HSE06 ΔSCF on r2SCAN geometries run on 4H-SiC (space group P63mc), defect pair of B incorporated on the C sublattice and P incorporated on the Si sublattice, 4H polytype, charge 0, on the C site with 4 Si at 1.89 Å and the Si site with 4 C at 1.88 to 1.89 Å, atom: P with 3 C at 1.84 Å and 1 B at 1.85 Å, part of the defect (remark: such values missed their lab check, which had only other elements) finished: P 2p core-level binding energy shift relative to substitutional P on the Si site in charge state +1 = -1.27 eV